Within r2SCAN+DMFT at 600 K with a U on the anions, Al2VO5 (Cmcm, No. 63) (double counting: following, bands: r2scan, kelvin: 600, wavelength: 633) is found to have a reflectance at a wavelength of 633 nm from dynamical mean-field theory of 8 %, an absorption coefficient at a wavelength of 633 nm from dynamical mean-field theory of 0.8 per μm, a photon energy at which an insulator's DMFT absorption coefficient reaches 5 μm⁻¹ of 4.2 eV and a DMFT solar absorptance of an insulating film 200 nm thick of 14 %. Within PBEsol+DMFT at 600 K with U = 5 eV and no U on the anions, Fe9O10 (P-1, No. 2) (u: 5.0, double counting: following, bands: pbesol, kelvin: 600, wavelength: 633) (remark: with a gap that is probably too wide) is found to have a reflectance at a wavelength of 633 nm from dynamical mean-field theory of 16 %, an absorption coefficient at a wavelength of 633 nm from dynamical mean-field theory of 2.8 per μm, a photon energy at which an insulator's DMFT absorption coefficient reaches 5 μm⁻¹ of 2.5 eV and a DMFT solar absorptance of an insulating film 200 nm thick of 30 %. Within r2SCAN+DMFT at 600 K with no U on the anions, La2Fe2Se5 (Cmc2_1, No. 36) (remark: with a gap that is probably too wide) is found to have a reflectance at a wavelength of 633 nm from dynamical mean-field theory of 28 %.